Simulation summary

- Pd$_{5}$PtGe$_{3}$ (space group Amm2): r²SCAN theoretical density 11.51 g cm⁻³, mean distance to the closest neighbouring atom 2.517 Å, unit cell dimension a 3.581 Å, cell length b 11.48 Å, c-axis length 6.632 Å, mean interatomic distance between platinum and its 10 nearest neighbouring atoms 2.758 Å